Simulation summary

Formula & System & Functional & Remark & Net W growth per cycle (300 °C) [atoms/nm²] \\
\hline
W(110) surface under thermal ALD of W with WCl6, NH3 and H2 supplied in turn & doses: 10 Pa for 2 s then 100 Pa for 10 s then 100 Pa for 10 s, with 5 s purges & a mean-field microkinetic model on RPBE//rev-vdW-DF2 (worse than guessing on published processes) & this model missed its lab check; depends on steps whose barriers are unknown; saturation is unsure, as dense layers rebuild the surface; self-limited growth & 0.33 \\